First-principles data

amorphous In3GaZn2O8 with an amorphous HfO2 overlayer, Hf atom (bonded to 7 O at 2.05 to 2.37 Å; 5.8 Å into the amorphous HfO2 from the interface) in a stack; r2SCAN ΔSCF on HSE06 geometries (remark: atoms' shifts narrowly missed their lab check; one small model of the interface; the frozen core made Hf's shifts 21% too large in test molecules); core-level Hf 4f binding-energy shift (relative to the mean line inside the amorphous HfO2) 0.17 eV
a-InGaO (In:Ga = 2:1), O atom (bonded to 1 In and 2 Ga; to 2 In and 2 Ga without the defect; 2.98 Å from the defect) at interstitial H (charge -1; as H on metal; nearest metals Ga at 1.5 Å, Ga at 2.6 Å, Ga at 2.9 Å, In at 2.9 Å and In at 3.3 Å); r²SCAN (remark: not checked against measurements; a learned potential made the glass; usually not the lowest form at this charge; includes a lasting rearrangement of the glass; without the cell's charged background, about 0.2 eV higher per unit of positive charge; with the core hole its sign may differ); initial-state O 1s binding-energy shift (relative to its element's mean in the defect-free film) -0.17 eV; initial-state O 1s binding-energy shift (relative to the same atom without the defect) -0.20 eV